DFT results

When monoclinic NaCdSbS3 (C2/c, monoclinic) is calculated with HSE06, the theoretical minimum direct band gap is 2.868 eV.
When a (0001)-oriented surface of hexagonal IrZn2Ge (P63/mmc, hexagonal) (8.2 Å slab) is calculated with HSE06 (remark: doubtful: it includes the strain energy of another functional's geometry), the specific surface energy is 1.2 J/m^2.
When Cu at the Pt position (4-fold site) in orthorhombic Sr2MnPt3Si4 (C222, orthorhombic) (1 in every 9 substituted) is calculated with vdW-DF2 (remark: doubtful: it includes the strain energy of another functional's geometry), the substitution energy is 1.4 eV.
When the (100) surface of ScGeSe (P4/nmm) (7.3 Å film) is calculated with HSE06 (remark: doubtful: it includes the strain energy of another functional's geometry), the specific surface energy is 0.8 J/m^2.
We ran HSEsol on hexagonal Ti7Ni3 (P63mc, hexagonal) and found that its theoretical band gap is 0.0 eV.
When a neutral O interstitial in Ni3Sb (Pm-3n) (32-atom cell) is calculated with r²SCAN (remark: doubtful: the average over energy may be far from the value at the Fermi level itself, and can even change the other way), the density of states within about 0.4 eV of the Fermi energy is 0.887 states/eV per atom.
When monoclinic In5AlP4Sb2 (Cm, monoclinic) is calculated with PET-MAD-S 1.6 (machine-learned potential), the V/N is 28 Å^3/atom.
When monoclinic Sn3GeSi2 (Cm, monoclinic) is calculated with r²SCAN, the a is 14.11 Å, the b-axis length is 4.284 Å and the cell length c is 12.12 Å.